First-principles data

[r2SCAN+rVV10] amorphous La2Si2O7 network, reaction La-O + H2O → La-OH + H-O of one molecule with one La-O bond, at one 2.75 Å bond picked for a low transition state, with the attacked La bonded to 8 O, and the leaving O to 1 Si and 2 La at angles of 92° and 98° to the bond, with the molecule beside it, before it reacts (remark: a learned potential made the glass; other bonds change too): Bader charge of the attacked La = 2.21 e, Bader charge of the leaving O = -1.55 e, Bader charge of the molecule's O = -1.34 e, Bader charge of the transferred H = 0.64 e